Simulation summary

## BiSbSTe2 in R3m
PET-MAD-S 1.6+D3(BJ) (machine-learned potential) results
bulk elastic modulus: 35 GPa

## orthorhombic ZnHgSeTe in Pmm2, on the lattice of CdHgSeTe
PET-OMat-S (machine-learned potential) results
bulk elastic modulus: 24 GPa

## monoclinic Cd5Zn5S2Se8 in Cm
PET-MAD-S 1.6 (machine-learned potential) results
bulk elastic modulus: 56 GPa

## Al
MACE-MPA-0 (machine-learned potential) results
bulk elastic modulus: 82 GPa
measured: bulk modulus 70 GPa (approximate)

## orthorhombic ordered Sn0.375Si0.625 in Pmm2
PET-OMat-S (machine-learned potential) results
bulk elastic modulus: 60 GPa

## monoclinic ordered Hf0.8Zr0.2S2 in C2/m
SevenNet-l3i5 (machine-learned potential) results
bulk elastic modulus: 103 GPa

## rhombohedral PbGeSSe in R3m
PBEsol results
bulk elastic modulus: 50 GPa

## rock-salt LiBr in Fm-3m
r²SCAN results
bulk elastic modulus: 28 GPa
measured: bulk modulus 23.56 GPa (rocksalt, 298 K, isothermal, from compiled elastic constants)